First-principles data

Compound  Space group  System  Theory  Result
tetragonal Hf$_2$Mo$_3$N$_5$  No. 139  -  DFT-LDA  formation energy from the elements -1.45 eV/atom
AuAlTi2O6  Pmm2  -  LAK  computed band gap 1.57 eV
monoclinic Ti$_4$Nb$_4$Si$_5$Ge$_3$  No. 6  +1.5% [100] uniaxial strain  PET-OMat-S (machine-learned potential)  cell volume per atom 16.1 Å3/atom
monoclinic InAlO$_3$  No. 9  +3% [010] uniaxial strain  HSE06@PBE  computed band gap 3.73 eV
monoclinic Ga$_2$TeSe  No. 8  -  PBE+D3(BJ)  m$_h$* (harmonic average over directions) 0.185 m₀
trigonal Sr$_2$Eu$_3$Ge$_{10}$  No. 164  -  PBE+U  maximum spin magnetic moment on a single atom 6.750 μB
tetragonal InPS$_4$  No. 82  pressure: 2 GPa  GGA-PBE  m$_e$* 0.37 m₀
orthorhombic GaAlP$_2$  No. 26  -  GLLB-SC  m$_h$* (harmonic average over directions) 0.388 m₀